[HSE] HgCdZn3SeTe4 in Pm, monoclinic: calculated smallest direct gap = 0.804 eV
[HSE] La2SrSe2F4 in I4/mmm, tetragonal, on the lattice of SrLa2S2F4: calculated smallest direct gap = 2.057 eV
[RS-DDH] PtTe2O8 in C2/m, monoclinic: calculated smallest direct gap = 3.278 eV
[HSE] In2Sc2Al3N7 in I4/mmm, tetragonal, +1.5% biaxial strain in the (001) plane: calculated smallest direct gap = 1.902 eV
[EV93] LiCoC4O4 in P-43m: calculated smallest direct gap = 4.076 eV
[SOGGA] C28H20N2O2S2 in P21/c, monoclinic, at 1 GPa: calculated smallest direct gap = 1.286 eV
[sX-LDA] PtHfO4 in C2/m, monoclinic: calculated smallest direct gap = 3.631 eV
[HSE] NiFr2H4 in I4/mmm, tetragonal: calculated smallest direct gap = 2.665 eV, median energy of optical transitions = 9.068 eV